Computed values

corundum-type Ga2O3, phosphorus substitutional on oxygen, charge state -1 / DFT (r2SCAN) / P off-centering distance d_off 0.05 Å